First-principles data

With PBEsol ΔSCF on r2SCAN+rVV10 geometries, we obtain for a surface Ni atom (bonded to 9 Ni, and to Mo of the adsorbate; 0.1 Å below the adsorbate-free surface's top heavy atom) beside reacted MoO2Cl2 (split into ClMoO2 (on Ni) and Cl (on Ni)) on bare Ni(111) (coverage 1.20 per nm²) (remark: its lab check passed, but had no case like this; other products may be lower; about the mean of a spin-split line) a core-level Ni 2p3/2 binding-energy shift (relative to the substrate's own line) of 0.58 eV. Calculations on a Ni atom (in C3NiO3; bonded to 3 C, and to 3 W of the surface) of the adsorbed product of the step Ni(CO)4 → Ni(CO)3* + CO* on bare W(110) (coverage 0.88 per nm²) with PBEsol ΔSCF on r2SCAN+rVV10 geometries (remark: not checked against measurements; the product may have lower forms; less sure for a transition metal in a compound) yield a core-level Ni 2p3/2 binding-energy shift (relative to Ni bonded to 4 C in gaseous Ni(CO)4, after adding the adsorbate-free surface's work function) of -3.38 eV. With RPBE ΔSCF on r2SCAN+rVV10 geometries, we obtain for a surface Ni atom (bonded to 5 Si, and to I of the adsorbate; 0.3 Å above the adsorbate-free surface's top heavy atom) beside intact adsorbed HI on clean NiSi(010) surface (indexed in Pnma with b as the shortest axis) (θ = 0.89 nm⁻²) (remark: its lab check passed, but had no case like this; the thin slab distorts; the surface is metastable, as it has a lower form; at best metastable, as a reacted form is lower) a core-level Ni 2p3/2 binding-energy shift (relative to the substrate's own line) of -0.94 eV.